Calculated properties

HISS gives C on O's site with added H near the interface of amorphous SiO2 on β-Ga2O3(-201) (3.2 Å into the β-Ga2O3 from interface 1) (remark: one site in one model; a metastable level in HSE06; the same calculation in HSE06 missed its lab check) an E(+2/+1) − EV(β-Ga2O3) of 2.58 eV and an E(+1/0) − EV(β-Ga2O3) of 3.50 eV.